DFT results

formula & symmetry & case & functional & remark & result \\
\hline
beta-Ga$_{2}$O$_{3}$ & No. 12 & As$_{Ga}$ center, charge 0, on the Ga site with 6 O at 1.94 to 2.07 Å, atom: O with 3 Ga at 1.84 to 1.97 Å and 1 As at 2.38 Å, 2.4 Å from the defect & PBEsol ΔSCF on r2SCAN geometries & such values missed their lab check & O 1s core-level shift relative to the same site in the perfect crystal -0.44 eV; O 1s XPS chemical shift vs. the mean of all oxygen sites in the defect-free crystal -0.33 eV \\
amorphous HfO2 and amorphous SiO2 between TiN(001) electrodes with 1.7 more O per nm² & - & O atom (bonded to 1 Ti at 1.96 Å and 2 Hf at 2.00 to 2.13 Å; 2.7 Å from the defect's centre; 1.9 Å into the amorphous HfO2 from the electrode's outer plane) at interstitial F (1.8 Å into the amorphous HfO2 from the electrode's outer plane) in a stack & r2SCAN ΔSCF & atoms' shifts narrowly missed their lab check; one small model of the interface; includes a wider rearrangement of the stack & O 1s binding energy shift with respect to the same atom without the defect -0.37 eV \\
amorphous InGaZnO4 (cooled at 270 K/ps) & - & O atom (of a hydroxyl; neighbours Zn at 1.98 Å (which has 4 O), Zn at 1.99 Å (5 O), In at 2.13 Å (5 O); H at 1.030 Å; 1.03 Å from the defect) at interstitial H (charge +1; as a hydroxyl; nearest metals Zn at 2.4 Å, Zn at 2.5 Å, Zn at 2.6 Å, Ga at 2.6 Å and In at 2.6 Å) & r2SCAN ΔSCF & a learned potential made the glass; without the cell's charged background, about 0.2 eV higher per unit of positive charge & O 1s BE shift vs. mean O BE of the defect-free film 0.93 eV \\
α-Al$_{2}$O$_{3}$ & No. 167 & O$_{i}$ center, charge 0, atom: O with 1 O at 1.47 Å and 2 Al at 1.84 to 1.92 Å, part of the defect & HSE06 ΔSCF on r2SCAN geometries & such values missed their lab check & O 1s XPS chemical shift relative to the defect-free host 1.60 eV \\
HfZrO4 & Pc & N on O's site next to a vacancy of O, polar orthorhombic phase, Hf and Zr in alternate (001) planes, charge +3, on the O site with 2 Hf at 2.04 to 2.14 Å and 1 Zr at 2.17 Å and the O site with 2 Zr at 2.03 to 2.16 Å and 1 Hf at 2.13 Å, atom: O with 1 N at 1.51 Å, 1 Hf at 2.15 Å and 2 Zr at 2.18 to 2.23 Å, 1.5 Å from the defect & r2SCAN ΔSCF & such values missed their lab check & O 1s core-level shift relative to the same site in the perfect crystal 2.68 eV; O 1s XPS chemical shift vs. the mean of all oxygen sites in the defect-free crystal 2.46 eV; initial-state contribution to the O 1s core-level shift relative to the same site in the perfect crystal 2.68 eV; core-hole screening component of the oxygen 1s XPS chemical shift vs. the same crystallographic site in the defect-free crystal 0.00 eV \\
nitrogen-containing SiO$_{2}$ on the ±(0001) surfaces of 4H-SiC & - & O atom (bonded to 1 H at 0.97 Å and 1 Si at 1.60 Å with an angle of 125°; bonded to the added H; 1.2 Å into the amorphous SiO2 from the interface at the C face (000-1) of 4H-SiC) at interstitial H (charge 0; spin moment 1 μB; 1.0 Å into the amorphous SiO2 from the interface at the C face (000-1) of 4H-SiC) in a stack & HSE06 ΔSCF & atoms' shifts narrowly missed their lab check; one small model of the interface; the mean of any spin-split line; the H stays a proton, with its electrons on the stack's own atoms & E$_{B}$ − ⟨E$_{B}$⟩ for O 1s (average taken inside the amorphous SiO$_{2}$ without the defect) -0.30 eV \\
non-crystalline ZrO$_{2}$ layer over a non-crystalline Al$_{2}$O$_{3}$ underlayer & - & O atom (bonded to 3 Al at 1.77 to 1.84 Å; 2.6 Å from the defect's centre; 3.8 Å into the amorphous Al2O3 from the interface) at an O vacancy (charge +2; 5.2 Å into the amorphous Al2O3 from the interface) in a stack & PBEsol ΔSCF on HSE06 geometries & atoms' shifts narrowly missed their lab check; one small model of the interface; includes a wider rearrangement of the stack; includes this model's interface dipole & E$_{B}$ − ⟨E$_{B}$⟩ for O 1s (average taken inside the amorphous ZrO$_{2}$ without the defect) 1.27 eV; initial-state contribution to the O 1s core-level shift relative to the mean line position inside defect-free amorphous ZrO$_{2}$ -0.01 eV; core-hole screening part of the oxygen 1s XPS peak shift from the mean position inside the defect-free amorphous ZrO$_{2}$ layer 1.28 eV \\
α-cristobalite SiO2(101) with 4.9 F per nm² & - & O atom (bonded to O and Si of the surface) of adsorbed atomic O, coverage 0.61 per nm² & r2SCAN ΔSCF on r2SCAN+rVV10 geometries & not checked against measurements; a bond of the surface opens; less sure, as electrons probably drifted into a level that the hole pulls down & O 1s core-level shift with respect to O bound to 2 H atoms in gaseous H$_{2}$O 0.24 eV; core-hole screening part of the O 1s CLS relative to O coordinated to 2 H in an isolated H$_{2}$O molecule -2.83 eV \\
beta-Si$_{3}$N$_{4}$ & - & O$_{i}$-Ge$_{Si}$ pair, charge 0, atom: O with 1 N at 1.51 Å and 1 Si at 1.82 Å, part of the defect & r2SCAN ΔSCF & such values missed their lab check & O 1s BE shift referenced to the oxygen-on-nitrogen defect with charge +1 -2.59 eV; initial-state component of the O 1s XPS chemical shift, referenced to oxygen substituting for nitrogen in the +1 charge state -2.33 eV; core-hole screening contribution to the O 1s binding-energy shift with respect to substitutional O_N with charge +1 -0.26 eV \\
amorphous mixed oxide of indium, gallium and zinc in the atomic proportions 2:3:1 & - & O atom (neighbours Ga at 1.83 Å (which has 4 O), Ga at 1.86 Å (5 O), Zn at 2.24 Å (4 O)), defect-free, melt-quenched sample 2 & r2SCAN ΔSCF & not checked against measurements; a learned potential made the glass & O 1s BE shift vs. mean O BE of the defect-free film -0.45 eV \\
gallium zinc oxide (amorphous, 2 Ga per 1 Zn) & - & O atom (neighbours Ga at 1.87 Å (which has 4 O), Zn at 2.00 Å (5 O), Zn at 2.00 Å (3 O), Ga at 2.33 Å (5 O); H at 2.22 Å; 2.22 Å from the defect) at an O vacancy holding one H (charge -1; as H on metal; the missing O was bonded to 2 Ga and 1 Zn; nearest metals Ga at 1.3 Å, Ga at 2.0 Å, Zn at 2.1 Å, Ga at 3.1 Å and Ga at 3.3 Å) & LAK ΔSCF on r2SCAN geometries & not checked against measurements; a learned potential made the glass; metals trap two of the electrons, and in HSE06 such forms are almost never as stable as charge +1; without the cell's charged background, about 0.2 eV higher per unit of positive charge & O 1s BE shift vs. mean O BE of the defect-free film -0.47 eV \\
amorphous mixed oxide of indium, gallium and zinc in the atomic proportions 2:1:1 & - & O atom (of a hydroxyl; neighbours Zn at 2.01 Å (which has 4 O), In at 2.29 Å (6 O), In at 2.40 Å (5 O); H at 0.993 Å; 0.99 Å from the defect) at interstitial H (charge +1; as a hydroxyl; nearest metals Zn at 2.3 Å, Zn at 2.3 Å, In at 2.6 Å, Ga at 2.8 Å and In at 3.0 Å) & HSE06 ΔSCF on r2SCAN geometries & a learned potential made the glass; without the cell's charged background, about 0.2 eV higher per unit of positive charge & O 1s BE shift vs. mean O BE of the defect-free film 1.76 eV \\
amorphous mixed oxide of indium, gallium and zinc in the atomic proportions 1:3:2 & - & O atom (neighbours Ga at 1.86 Å (which has 4 O), Ga at 1.88 Å (4 O), Ga at 2.20 Å (4 O); 2.91 Å from the defect) at an O vacancy holding one H (charge +1; as H on metal; the missing O was bonded to 1 In, 1 Ga and 1 Zn; nearest metals Zn at 1.7 Å, Ga at 2.0 Å, In at 2.6 Å, Ga at 3.1 Å and Ga at 3.2 Å) & r2SCAN ΔSCF & not checked against measurements; a learned potential made the glass; without the cell's charged background, about 0.2 eV higher per unit of positive charge & O 1s BE shift vs. mean O BE of the defect-free film 0.18 eV \\
amorphous In-Ga-Zn oxide (In:Ga:Zn = 1:2:1) & - & O atom (neighbours Ga at 1.89 Å (which has 4 O), Ga at 1.89 Å (4 O), Ga at 1.98 Å (5 O)), defect-free, quenched sample 3 & r2SCAN ΔSCF & not checked against measurements; a learned potential made the glass & O 1s BE shift vs. mean O BE of the defect-free film 0.46 eV \\
amorphous In-Ga-Zn oxide (In:Ga:Zn = 1:1:2) & - & O atom (neighbours Ga at 1.88 Å (which has 4 O), Zn at 1.99 Å (5 O), Zn at 2.18 Å (4 O), In at 2.23 Å (6 O); 2.59 Å from the defect) at interstitial H (charge -1; as H on metal; nearest metals Zn at 1.7 Å, In at 2.1 Å, Zn at 2.3 Å, Ga at 2.6 Å and In at 3.2 Å) & LAK ΔSCF on r2SCAN geometries & not checked against measurements; a learned potential made the glass; usually not the lowest form at this charge; without the cell's charged background, about 0.2 eV higher per unit of positive charge & O 1s BE shift vs. mean O BE of the defect-free film 0.04 eV \\
amorphous mixed oxide of indium, gallium and zinc in the atomic proportions 5:1:3 & - & O atom (of a hydroxyl; neighbours In at 2.21 Å (which has 6 O), In at 2.33 Å (6 O), In at 2.44 Å (5 O); H at 1.005 Å; 1.01 Å from the defect) at interstitial H (charge +1; as a hydroxyl; nearest metals In at 2.5 Å, In at 2.6 Å, In at 2.7 Å, In at 2.7 Å and In at 3.0 Å) & HSE06 ΔSCF on r2SCAN geometries & a learned potential made the glass; without the cell's charged background, about 0.2 eV higher per unit of positive charge & O 1s BE shift vs. mean O BE of the defect-free film 1.60 eV \\
amorphous Al2O3 on amorphous InGaZn4O7 & - & O atom (bonded to 1 Al at 1.78 Å, 1 Ga at 1.84 Å and 1 Zn at 2.03 Å; 3.4 Å from the defect's centre; 1.2 Å into the amorphous InGaZn4O7 from the interface) at an O vacancy with added NH (charge 0; at the interface) in a stack & HSE06 ΔSCF & atoms' shifts narrowly missed their lab check; one small model of the interface; includes a wider rearrangement of the stack; atoms move off their sites & E$_{B}$ − ⟨E$_{B}$⟩ for O 1s (average taken inside the amorphous InGaZn$_{4}$O$_{7}$ without the defect) -0.14 eV \\
indium zinc oxide (amorphous, 1 In per 3 Zn) & - & O atom (neighbours Zn at 1.85 Å (which has 4 O), Zn at 1.86 Å (4 O), In at 2.02 Å (6 O); 3.45 Å from the defect) at an O vacancy (charge +2; the missing O was bonded to 4 Zn; nearest metals Zn at 2.4 Å, Zn at 2.5 Å, Zn at 2.6 Å, Zn at 2.6 Å and Zn at 3.3 Å) & LAK ΔSCF on r2SCAN geometries & not checked against measurements; a learned potential made the glass; includes a lasting rearrangement of the glass; without the cell's charged background, about 0.2 eV higher per unit of positive charge & O 1s BE shift vs. mean O BE of the defect-free film -0.59 eV \\
amorphous In-Ga-Zn oxide (In:Ga:Zn = 10:1:1) & - & O atom (of a hydroxyl; neighbours In at 2.15 Å (which has 6 O), In at 2.27 Å (5 O), In at 2.48 Å (6 O); H at 0.969 Å; 0.97 Å from the defect) at interstitial H (charge -1; as a hydroxyl; nearest metals In at 2.6 Å, Ga at 2.7 Å, In at 2.7 Å, In at 2.7 Å and In at 2.8 Å) & HSE06 ΔSCF on r2SCAN geometries & a learned potential made the glass; it may ionize in a larger cell; metals trap two of the electrons, and in HSE06 such forms are almost never as stable as charge +1; without the cell's charged background, about 0.2 eV higher per unit of positive charge & O 1s BE shift vs. mean O BE of the defect-free film 1.71 eV \\
SiO2 on Si(001) (model 2) & - & O atom (bonded to 2 Si at 1.60 to 1.74 Å with an angle of 120°; 2.3 Å from the defect's centre; 0.6 Å into the amorphous SiO2 from the interface) at interstitial H (charge -1; at the interface) in a stack & HSE06 ΔSCF & atoms' shifts narrowly missed their lab check; one small model of the interface & E$_{B}$ − ⟨E$_{B}$⟩ for O 1s (average taken inside the amorphous SiO$_{2}$ without the defect) -2.18 eV \\
TiN(001)/m-HfO$_{2}$(010)/TiN(001) stack with 7.5 extra O atoms per nm² & - & O atom (bonded to 4 Ti at 2.00 to 2.31 Å; 0.3 Å from the defect's centre; 0.3 Å into the electrode from the electrode's outer plane) at an N vacancy (in the electrode's outer plane) in a stack & PBEsol ΔSCF on r2SCAN geometries & atoms' shifts narrowly missed their lab check; one small model of the interface; includes a wider rearrangement of the stack; atoms move off their sites & O 1s binding energy shift with respect to the same atom without the defect 0.00 eV; contribution of initial-state effects to the oxygen 1s XPS shift compared with the same atom without the defect 0.45 eV; core-hole screening contribution to the O 1s shift with respect to the same atom in the absence of the defect -0.45 eV \\
indium gallium oxide (amorphous, 3 In per 1 Ga) & - & O atom (neighbours Ga at 1.82 Å (which has 4 O), In at 2.06 Å (5 O), In at 2.22 Å (6 O)), defect-free, melt-quenched sample 4 & r2SCAN ΔSCF & not checked against measurements; a learned potential made the glass & O 1s BE shift vs. mean O BE of the defect-free film 0.33 eV \\
non-crystalline HfO$_{2}$ layer over a non-crystalline InGaZn$_{4}$O$_{7}$ underlayer & - & O atom (bonded to 3 Hf at 2.08 to 2.22 Å; 3.9 Å from the defect's centre; 1.7 Å into the amorphous HfO2 from the interface) at an O vacancy with 2 N in place of 2 O beside it (charge 0; 1.1 Å into the amorphous InGaZn4O7 from the interface) in a stack & HSE06 ΔSCF & atoms' shifts narrowly missed their lab check; one small model of the interface; includes a wider rearrangement of the stack & O 1s binding energy shift with respect to the same atom without the defect 0.00 eV \\
amorphous Al2O3 on amorphous SiO2 & - & O atom (bonded to 1 Si at 1.61 Å and 1 Al at 1.72 Å with an angle of 124°; 0.2 Å into the amorphous SiO2 from the interface) in a stack & r2SCAN ΔSCF on HSE06 geometries & atoms' shifts narrowly missed their lab check; one small model of the interface; includes this model's interface dipole & O 1s chemical shift from the average binding energy in the bulk-like region of the amorphous Al$_{2}$O$_{3}$ 0.07 eV \\
hexagonal La2O3 & P-3m1 & Ge on La's site, charge +1, atom: O with 1 Ge at 1.78 Å and 3 La at 2.59 to 2.80 Å, 1.8 Å from the defect & HSE06 ΔSCF on r2SCAN geometries & such values missed their lab check & O 1s core-level shift relative to the same site in the perfect crystal 1.34 eV; O 1s XPS chemical shift vs. the mean of all oxygen sites in the defect-free crystal 1.47 eV \\
m-HfO$_{2}$ & - & Al$_{Hf}$-Al$_{Hf}$ pair, charge -2, atom: O with 1 Al at 1.92 Å and 2 Hf at 2.11 to 2.15 Å, 1.9 Å from the defect & PBEsol ΔSCF on r2SCAN geometries & such values missed their lab check & O 1s core-level shift relative to the same site in the perfect crystal -0.98 eV; O 1s XPS chemical shift vs. the mean of all oxygen sites in the defect-free crystal -0.74 eV \\
Al$_{2}$O$_{3}$/Si(001) interface & - & O atom (bonded to 4 Al at 1.82 to 2.29 Å; 5.4 Å into the amorphous Al2O3 from the interface) in a stack & HSE06 ΔSCF & atoms' shifts narrowly missed their lab check; one small model of the interface & O 1s chemical shift from the average binding energy in the bulk-like region of the amorphous Al$_{2}$O$_{3}$ 0.50 eV \\
interface model of monoclinic HfO$_{2}$(001) on a-SiO$_{2}$ & - & O atom (bonded to 1 Si at 1.57 Å and 1 Hf at 1.94 Å with an angle of 162°; 2.8 Å from the defect's centre; 0.7 Å into the amorphous SiO2 from the interface) at an O vacancy (charge 0; 1.8 Å into the monoclinic HfO2 from the interface) in a stack & HSE06 ΔSCF & atoms' shifts narrowly missed their lab check; one small model of the interface & O 1s binding energy shift with respect to the same atom without the defect -0.09 eV \\
bare Mo(110) & - & O atom (in C5MoO5; bonded to C; one of 2 alike) of the adsorbed product of the step Mo(CO)6 → Mo(CO)5* + CO*, coverage 0.89 per nm² & PBEsol ΔSCF on r2SCAN+rVV10 geometries & not checked against measurements; the product may have lower forms & shift in oxygen 1s binding energy, referred to the vacuum level by adding the adsorbate-free surface's work function, from that of oxygen bonded to carbon in molybdenum hexacarbonyl vapor -2.63 eV \\
Si-I & - & O$_{i}$-Te$_{Si}$ pair, charge +2, atom: O with 2 Si at 1.60 to 1.63 Å, part of the defect & HSE06 ΔSCF on r2SCAN geometries & such values missed their lab check; one k-point can split like atoms by about 0.3 eV & O 1s core-level shift with respect to the oxygen interstitial in the 0 charge state 0.95 eV \\
HfO2/SiO2 on Si(001) (model 2) & - & O atom (bonded to 3 Hf at 2.00 to 2.13 Å; 4.0 Å into the amorphous HfO2 from the SiO2/HfO2 interface nearest the channel's upper face) in a stack & PBEsol ΔSCF on HSE06 geometries & atoms' shifts narrowly missed their lab check; one small model of the interface; a final state kept from drawing electrons into an empty level; includes this model's interface dipole & shift in oxygen 1s binding energy from the average for atoms inside the amorphous SiO$_{2}$ layer atop the channel -1.38 eV; initial-state O 1s CLS vs. the mean line inside a-SiO$_{2}$ on the upper channel face -0.20 eV; O 1s CLS, final-state part (ref. mean line inside a-SiO$_{2}$ on top channel face) -1.18 eV \\
BN & F-43m & C on N's site next to O on N's site, charge 0, atom: O with 4 B at 1.59 to 1.74 Å, part of the defect & PBEsol ΔSCF on r2SCAN geometries & such values missed their lab check & O 1s BE shift referenced to the oxygen-on-nitrogen defect with charge +1 -0.87 eV \\